Simulation summary

compound, case, theory, remark, core-level In 3d binding-energy shift (relative to its element's mean in the defect-free film) [eV]
"a-InGaZnO₄ (low density, 5.24 g/cc)", "In atom (neighbours O at 2.04, 2.09, 2.16, 2.21, 2.38 and 2.43 Å; nearest metal Ga at 3.07 Å), melt-quench model no. 7, without defects", r²SCAN ΔSCF, not checked against measurements; a learned potential made the glass, -0.15